At the optB86b-vdW level, a (100)-oriented film of IrSn4 (roughly 13 Å in thickness, outermost Sn sites occupied by Pb) (remark: doubtful) shows a density of states N(E) averaged over approximately EF ± 0.2 eV of 0.572 states/eV per atom. According to DFT-PBEsol, the tetragonal ScHfRhZn (110) surface (P4mm, no. 99) (6.9 Å thick film) has a density of states N(E) averaged over approximately EF ± 0.2 eV of 0.844 states/eV per atom. According to vdW-DF-cx, cubic MgZrPdZn (F-43m, no. 216) has a density of states N(E) averaged over approximately EF ± 0.2 eV of 0.518 states/eV per atom and a mean magnitude of the group velocity on the Fermi surface of 3.857 10⁵ m/s. At the rMS-RPBEl level, a (010)-oriented film of PtPd4Bi (thickness: approx. 8 Å, indexing: ordered cell, substitution: Au for outermost Pd) shows a density of states N(E) averaged over approximately EF ± 0.2 eV of 0.591 states/eV per atom.